W2Si3Ge (Amm2), (010) surface, d_slab = 6.9 Å
functional: PET-MAD-S 1.6 (machine-learned potential)
surface energy γ: 2.03 J m⁻²

Al4C2Si (R-3m), (11-20) surface, 5.3 Å film
functional: PET-OMAD-S (machine-learned potential)
surface energy γ: 1.42 J m⁻²

NbTi (Cmmm), (100) surface, 4.8 Å film
functional: rev-vdW-DF2
remark: doubtful: it includes the strain energy of another functional's geometry
surface energy γ: 2.12 J m⁻²

Cu2O (Pn-3m), (111) surface, d_slab = 7.3 Å
functional: vdW-DF-cx
remark: doubtful: it includes the strain energy of another functional's geometry
surface energy γ: 1.04 J m⁻²